MoSe2, sheet; DFT (LDA); ionization energy 5.6 eV
Ge₃Si₂C (No. 156); DFT (PBEsol); length of lattice vector a 3.709 Å; unit-cell edge length c 9.213 Å
germanium(II) selenide, two-dimensional crystal; HSE06@PBE; theoretical widest band gap in the vicinity of the Fermi level 1.313 eV; theoretical energy gap between occupied and unoccupied states 1.313 eV
Si₂CO₆ (No. 5), neutral vacant O site (site 3 of 3), 36-atom simulation cell, with respect to the elemental phases; PBE+D4 (remark: doubtful: it includes the strain energy of another functional's geometry); energy of formation 5.4 eV